- monoclinic CrPd2 (space group P2_1/m), (001) in-plane biaxial strain of +2.4%: PBEsol net magnetic moment 0.0 μB per atom
- orthorhombic FeNiB2 (space group Amm2): LDA net magnetic moment 0.2 μB per atom
- tetragonal Ba2CuSi2O7 (space group P-42_1m), at 2 GPa: PBEsol net magnetic moment 0.1 μB per atom
- CoMn (space group P4/mmm), on the lattice of IrMn: PBEsol net magnetic moment 0.5 μB per atom
- cubic PuPd3C (space group Pm-3m): MS-PBEl net magnetic moment 1.0 μB per atom
- H6VO3F3 (space group R3m), at 6 GPa: r2SCANh net magnetic moment 0.2 μB per atom
- orthorhombic Zr2Cr2CN3 (space group Imm2), ferromagnetic: TM net magnetic moment 0.2 μB per atom
- Fe2Cu4InGa (space group P4/mmm): r2SCAN net magnetic moment 0.7 μB per atom
- trigonal Mn2NiO8 (space group P-3), parallel spins: rev-vdW-DF2 net magnetic moment 0.2 μB per atom
- monoclinic Ni2AgCu5 (space group C2/m), (010) in-plane biaxial strain of -1%: HISS net magnetic moment 0.2 μB per atom
- tetragonal ErSb2O4Cl (space group P4/mmm): r2SCAN+SOC net magnetic moment 0.4 μB per atom
- Co12Cu3Pd (space group P-6m2): r2SCAN net magnetic moment 1.4 μB per atom
- monoclinic La2NiGaO6 (space group C2/m), ferromagnetic: HSE06 net magnetic moment 0.1 μB per atom
- rhombohedral CrNbO3 (space group R-3c): SCAN net magnetic moment 1.0 μB per atom
- triclinic CuMnO2 (space group P-1), +1% strain along the [100] axis, no transverse cell relaxation: r2SCAN net magnetic moment 0.0 μB per atom
- tetragonal TiFe2In (space group P4/mmm): HSE06 (remark: doubtful) net magnetic moment 1.1 μB per atom
- tetragonal Mn2IrCo2PdGa2 (space group P-4m2), at 4 GPa: TASK net magnetic moment 1.2 μB per atom
- La2Co4GeSb3 (space group P-4m2): r2SCAN net magnetic moment 0.2 μB per atom
- hexagonal Ba2PtCoSb2 (space group P-6m2): PBEsol net magnetic moment 0.3 μB per atom
- Co5In2Ni (space group R3m), on the lattice of Co5Pd2Ni: r2SCAN net magnetic moment 1.1 μB per atom
- tetragonal MnPd2Ag (space group P4/mmm), at 16 GPa: TASK net magnetic moment 1.1 μB per atom
- hexagonal Y3Ni2MnAl3 (space group P-62m), two-up, one-down spin sequence: WC net magnetic moment 0.1 μB per atom
- MnSnS3 (space group P21/m), spins ferromagnetic: HSE06 net magnetic moment 1.0 μB per atom
- tetragonal PdNi12Ag3 (space group P4/mmm): HSE12s (remark: doubtful: the cells may be in different spin or electronic states, so their differences needn't come from the stated change) net magnetic moment 0.7 μB per atom
- trigonal Mn2FePd9 (space group P-3m1), in the Mn2FeNi9 lattice: HISS net magnetic moment 1.2 μB per atom
- TaCo2 (space group Fd-3m), -0.75% biaxial strain in the (001) plane: HSE06 net magnetic moment 0.7 μB per atom
- monoclinic Co2Pt3Pd2 (space group C2/m), ferromagnetic: vdW-DF-C09 net magnetic moment 0.8 μB per atom
- Mg2GdAg (space group I4/mmm), at 1.5 GPa: PBEsol net magnetic moment 0.0 μB per atom
- triclinic La3NdTe4Cl4 (space group P-1): HSE06 net magnetic moment 0.2 μB per atom
- CoZn3 (space group I4/mmm), on the lattice of CoNi3: LDA net magnetic moment 0.0 μB per atom
- NiFe3O6 (space group Cmmm), -3% uniaxial strain along [001]: AM05 net magnetic moment 0.4 μB per atom
- tetragonal CrAl3 (space group I4/mmm), +2% strain along the [001] axis, no transverse cell relaxation: HSE06 (remark: not the ground state) net magnetic moment 0.7 μB per atom